At the r²SCAN molecular dynamics level, the recoil ejection of Br from the surface of p(2×2)-reconstructed Si(100) slab (initially adsorbate-free, tilted dimers) with Br added at a surface density of 13.5 nm⁻² (outermost Br coordinated to 1 Si of the surface, one run after a 5.369 eV kick straight out along the normal, lateral cell area 1.18 nm², 0 K) shows a force pulling the Br back (at 15.6 fs) of 2.41 eV/Å, a force pulling the Br back (at 33.2 fs) of 2.35 eV/Å, a force pulling the Br back (at 50.58 fs) of 2.06 eV/Å, a force pulling the Br back (at 78.3 fs) of 1.60 eV/Å, a force pulling the Br back (at 110.1 fs) of 0.89 eV/Å and a force pulling the Br back (at 157.79 fs) of 0.24 eV/Å.
At the DFT-HSE06 level, C on O's site next to Ga on Zr's site in monoclinic ZrO2 (P21/c) (in its lowest form at each charge) (remark: not checked against measurements) shows a lowest principal value of the elastic dipole (positive if it expands the crystal) (charge -3, Fermi level at the valence band top) of 0.4 eV, a middle principal value of the elastic dipole (positive if it expands the crystal) (charge -3, Fermi level at the valence band top) of 5.8 eV and a highest principal value of the elastic dipole (positive if it expands the crystal) (charge -3, Fermi level at the valence band top) of 21.6 eV.
At the PBEsol on HSE06 geometries level, a Re atom occupying an Al lattice site (Re(Al)) in wurtzite aluminum nitride (charge +3, spin 1/2, about Cs symmetry, nucleus: Al with 4 N at 1.84 to 2.06 Å, 3.12 Å from the atom with the most spin, mean of 2 alike) shows a quadrupole coupling eQVzz/h of ²⁷Al of 16.5 MHz and a net spin on the atom (in its Voronoi cell) of 0.004 electrons.
At the RPBE//rev-vdW-DF2 level, CH3CH adsorbed on Ir(100) (remark: the same calculation in rev-vdW-DF2 missed its lab check) shows a formation energy (against CH4(g) and H2(g)) of 1.55 eV.
According to LAK on r²SCAN geometries, an O atom (bonded to 2 In and 2 Zn; 3.64 Å from the defect) at an O vacancy with one H 2.8 Å away (charge -1; as H on metal; the missing O was bonded to 1 In, 1 Ga and 2 Zn; the metals nearest to the vacant site are Ga at 1.5 Å, In at 1.8 Å, Zn at 2.7 Å, Zn at 2.9 Å and Zn at 3.0 Å) in amorphous phase of In-Ga-Zn-O with 3:1:2 cation stoichiometry (remark: such values missed their lab check; a learned potential made the glass; it may ionize in a larger cell; metals trap two of the electrons, and in HSE06 such forms are almost never as stable as charge +1; the sign means little, as η is near 1) has a quadrupole coupling C_Q of ¹⁷O of -2.13 MHz.
At the DD-RSH-CAM level, a Rh atom occupying a Hf lattice site (Rh(Hf)) in 1T-hafnium disulphide (remark: this charge state isn't settled) shows a distance from the Rh atom to its nearest neighbour, S (charge +1) of 2.34 Å, a displacement of the Rh atom from the lattice site (charge +1) of 0.45 Å, a distance from the Rh atom to its nearest neighbour, S (charge -1) of 2.43 Å and a displacement of the Rh atom from the lattice site (charge -1) of 0.00 Å.
According to TASK on r²SCAN geometries, Ge-substituted InSb (F-43m, 1.56% Ge occupancy on the In site, 2.3×10²⁰ cm⁻³) (neutral dopants in a periodic supercell, lattice constants fixed at the undoped r2SCAN+rVV10 values, without SOC) (remark: not checked against measurements; its carriers are neither clearly free nor bound) has a band velocity relative to the undoped band's (corrected for the array's band folding, conduction band, at the level that one electron per dopant would reach) of 1.01, a spectral weight kept by the unfolded band (conduction band, at the level that one electron per dopant would reach) of 97 %, a share of the band on Ge (conduction band, at the level that one electron per dopant would reach) of 2.3 % and a share of the band on the replaced atom before doping (conduction band, at the level that one electron per dopant would reach) of 0.8 %.
At the LAK on r²SCAN geometries level, an H atom (neighbours In at 1.73 Å (which has 5 O); nearest O at 2.55 and 2.68 Å) at an O vacancy holding two H (charge 0; as two H on metals; the missing O was bonded to 2 In and 2 Zn; nearest metals Zn at 1.8 Å, In at 2.2 Å, In at 2.4 Å, Zn at 2.6 Å and Ga at 3.3 Å) in amorphous phase of In-Ga-Zn-O with 1:1:2 cation stoichiometry (remark: such values missed their lab check, which had only other elements; a learned potential made the glass) shows a quadrupole coupling C_Q of ²H of 0.061 MHz and a field-gradient asymmetry η of 0.04.
According to transition-state theory with Eckart tunneling on r²SCAN-D4//ωB97X-D3(BJ), gas-phase abstraction from SiCl(CH₃)₃ by OH to form SiCl(CH₂)(CH₃)₂ and H₂O has a log10 of the rate constant in cm³ molecule⁻¹ s⁻¹ (100 °C, high-pressure limit) of -9.6, a log10 of the rate constant in cm³ molecule⁻¹ s⁻¹ (200 °C, high-pressure limit) of -10.1, a log10 of the rate constant in cm³ molecule⁻¹ s⁻¹ (300 °C, high-pressure limit) of -10.4 and a log10 of the rate constant in cm³ molecule⁻¹ s⁻¹ (400 °C, high-pressure limit) of -10.7.
According to DFT-r2SCAN, an In atom (bonded to 5 O; 3.88 Å from the defect) at an O vacancy holding two H (charge +2; as one H on metal and a hydroxyl; the missing O was bonded to 1 In and 2 Ga; nearest metals Ga at 2.0 Å, Ga at 2.1 Å, In at 2.4 Å, In at 3.0 Å and Ga at 3.7 Å) in amorphous In-Ga oxide (In:Ga = 2:1) (remark: not checked against measurements; a learned potential made the glass; without the cell's charged background, about 0.2 eV higher per unit of positive charge; with the core hole its sign may differ) has an initial-state In 1s binding-energy shift (relative to its element's mean in the defect-free film) of 0.01 eV and an initial-state In 1s binding-energy shift (relative to the same atom without the defect) of -0.15 eV.
According to DFT-r2SCAN, C interstitial near the amorphous Al₂O₃/amorphous InGaZn₄O₇ interface (3.5 Å into the amorphous InGaZn4O7 from interface 2, bonded to 3 O at charge +4, bonded to 1 In + 2 O at charge +2, Fermi level at the VBM of amorphous InGaZn4O7, against graphite) (remark: one site in one model; includes a wider rearrangement of the stack; not checked against measurements) has a formation energy (charge +3) of -0.52 eV and a formation energy (charge +2) of -0.70 eV.
According to DFT-r2SCAN, the 10 O atoms (those within 4 Å of the defect) at an O vacancy (charge +2; the missing O was bonded to 2 Ga and 1 Zn; nearest metals Zn at 2.3 Å, Ga at 2.9 Å, Ga at 2.9 Å, Zn at 3.0 Å and Zn at 3.2 Å) in amorphous Ga-Zn mixed oxide with a molar Ga-to-Zn ratio of 1:5 (remark: not checked against measurements; a learned potential made the glass; includes a lasting rearrangement of the glass; without the cell's charged background, about 0.2 eV higher per unit of positive charge) has a mean initial-state O 1s binding-energy shift (relative to the same atoms without the defect) of 0.16 eV.
At the rev-vdW-DF2 level, the elementary step Si₂Cl₆* → 2 SiCl₃* on a CoSi(100) slab exposing both Co and Si and precovered with 2.6 CH₂CHCH₂/nm² (slab area 1.17 × 10⁻¹⁴ cm² per cell) (remark: this method missed its lab check on clean surfaces' barriers; it may split as it lands) shows an activation barrier from the adsorbed reactant of 1.44 eV.
According to ωB97M-V with measured sublimation enthalpies, the reaction 1/3 [CuI]3(g) + 1/4 SiH4(g) → Cu(s) + 1/4 SiI4(g) + 1/2 H2(g) (remark: this method missed its lab check) has a reaction enthalpy at 298 K of -0.33 eV.
According to rev-vdW-DF2//r²SCAN+rVV10, the reaction O-H* + O-Ga(OH)2* → (O)2Ga(OH)* + H2O (condensation; following O-H* + GaMe3 → O-GaMe2* + CH4 and then O-GaMe2* + H2O → O-GaMe(OH)* + CH4 and then O-GaMe(OH)* + H2O → O-Ga(OH)2* + CH4; the grafted Ga is bonded to one O and one OH of the surface) on hydroxylated α-Al₂O₃(0001) with 15.3 bridging OH per nm² (simulation box cross-sectional area: 1.37 nm2) (remark: not checked against measurements) has a reaction energy (to the separated products) of 1.12 eV, a reaction energy (to the separated products, at the best site found) of 0.36 eV, a reaction energy (to the adsorbed products, before desorption) of 0.32 eV and a desorption energy of the gaseous product of 0.80 eV.
At the rev-vdW-DF2 level, splitting of SiIOCH(CH₃)₂* into CH₃CH(CH₃)O* + SiI* on the mixed silicon/titanium-terminated Ti₅Si₃(0001) surface (remark: the program warned about an electronic state; the barrier may be too low, as DFT didn't follow the whole path) shows a O-Si distance in the transition state (breaking bond) of 2.55 Å, a magnitude of the transition state's imaginary frequency (rigid slab) of 110 cm-1, a net Bader charge on the adsorbate in the transition state of -1.05 e and a zero-point correction to the forward barrier of -0.02 eV.